Computed values

With r2SCAN+rVV10, we obtain for a shorted capacitor of wurtzite Zn0.67Mg0.33O (0001) between N-ended WN(0001) electrodes (8 cation planes thick, ordered alloy with zigzag chains of the rarer cation, NiAs-type WN strained to fit the film, abrupt single-domain model) (remark: not checked against measurements) an average out-of-plane polar off-centering of cations relative to anions in the bulk of 0.61 Å.